Computed values

(110)-oriented CsCl-type NiAl surface, 12.2 Å slab by MEAM (force field) -> surface energy 1.65 J/m²
TiGeSi (Fdd2), (010) surface, 6.5 Å film by GGA-PBEsol -> surface energy 1.95 J/m²
(010)-oriented GeSiO4 surface (Pc, monoclinic), 7.1 Å slab by GGA-PBEsol -> surface energy 1.53 J/m²
(010)-oriented H-LaBO3 surface (P21/m, monoclinic), 5.1 Å slab by r²SCAN (remark: doubtful: it includes the strain energy of another functional's geometry) -> surface energy 1.13 J/m²